- Cu<sub>2</sub>CdSnSe<sub>2</sub>Te<sub>2</sub> in Fmm2, No. 42: vdW-DF2 (remark: doubtful: the average over energy may be far from the value at the Fermi level itself, and can even change the other way) near-Fermi-level density of states (DOS, window half-width ≈ 0.4 eV) 0.169 states/eV per atom
- Co9Ag7 in P3m1, Ni substituting for Co (site 8 of 9), 3.7% Ni: DFT (PBEsol) near-Fermi-level density of states (DOS, window half-width ≈ 0.4 eV) 0.839 states/eV per atom, spin polarization near the Fermi level -59.30 %, total spin magnetic moment of the cell 43.56 μB, largest atomic spin magnetic moment 1.759 μB
- ScIn in P4/mmm, No. 123: HSE06 hybrid DFT near-Fermi-level density of states (DOS, window half-width ≈ 0.4 eV) 0.616 states/eV per atom
- HfTaGe in I4/mmm, No. 139: r2SCAN+rVV10 near-Fermi-level density of states (DOS, window half-width ≈ 0.4 eV) 0.412 states/eV per atom
- V<sub>9</sub>W<sub>4</sub> in R-3m, No. 166, neutral vanadium vacancy (6-fold site), 52 atoms/cell: r2SCAN+SOC near-Fermi-level density of states (DOS, window half-width ≈ 0.4 eV) 0.853 states/eV per atom
- A15 Nb<sub>3</sub>Pt in Pm-3n, No. 223, substitutional Y impurity at the Nb site, 1 of 24 replaced: HSE06 hybrid DFT near-Fermi-level density of states (DOS, window half-width ≈ 0.4 eV) 0.734 states/eV per atom
- HfPt<sub>4</sub>Se<sub>9</sub>Te in P3m1, No. 156, neutral Se vacancy (site 1 of 9), 45 atoms/cell: HSE06+D3(BJ) near-Fermi-level density of states (DOS, window half-width ≈ 0.4 eV) 0.158 states/eV per atom
- Pd4NiAlP in P4/mmm, Zn substituting for Pd, 1 in 16: BEEF-vdW near-Fermi-level density of states (DOS, window half-width ≈ 0.4 eV) 0.335 states/eV per atom